Calculated properties

Compound & Space group & Functional & Remark & Result \\
\hline
BaPbTiSnO6 & No. 131 & TPSS & doubtful & hole mass (harmonic mean over directions) 0.963 m_e \\
TaWCrC & No. 187 & MACE-MPA-0 (machine-learned potential) & - & volume 13.4 Å³/atom \\